A (010) slab of PtCu3 (space group C2/m, No. 12) (t_film = 6.8 Å) was studied in r²SCAN+rVV10, where its work function Φ equals 4.59 eV. Within rev-vdW-DF2, a (010) thin film of RuTe2 (around 13 angstroms thick, outermost tellurium swapped out for sulfur) is found to have a CBM depth below vacuum of 5.03 eV. CsCl-type LiHg (space group Pm-3m) was studied in MACE-MPA-0 (machine-learned potential), where its longitudinal sound speed in the polycrystalline material equals 2.386 km s⁻¹, its polycrystalline shear wave velocity equals 1.389 km s⁻¹ and its Debye temperature from elastic constants equals 173.5 K. Within r2SCAN, CdGePAs (space group R3m) is found to have an average volume per atom of 24.5 Å³ per atom.